DFT results

At the r2SCAN+U level, LaCuZnFeO$_6$ in No. 7 shows a maximum integrated spin magnetization within an atomic sphere of 3.22 μ_B and a ΔE (lowest non-altermagnetic order minus lowest altermagnetic order) of -10 meV per magnetic atom.

At the r2SCAN+U+rVV10 level, NaTl3V2Cl9 in C2/m shows a V/N of 24.7 Å³/atom.

According to r2SCAN meta-GGA, HfNbCoSi$_2$ in No. 12 has a product of resistivity and electron mean free path along the least favourable axis of 30.2 ×10⁻¹⁶ Ω m².

At the r2SCAN meta-GGA level, Co$_3$Ge$_2$ in No. 166 shows a Co–Ge nearest-neighbor distance of 2.39 Å.

At the r2SCAN meta-GGA level, Zn$_2$Pt$_2$O$_7$ in No. 227 shows a calculated fundamental gap including spin–orbit effects of 0.00 eV.

At the r2SCAN meta-GGA level, VNi$_4$Pd in No. 216 shows a stiffness coefficient c$_{11}$ of 341 GPa, a stiffness coefficient c$_{12}$ of 149 GPa and a stiffness coefficient c$_{44}$ of 117 GPa.

According to r2SCAN meta-GGA, HfRuRhIn in No. 216 has a density of states at the Fermi level with spin-orbit coupling of 0.10 per eV per atom.

At the r2SCAN meta-GGA level, V$_2$IrC in No. 160 shows a formation energy of -0.60 eV per atom.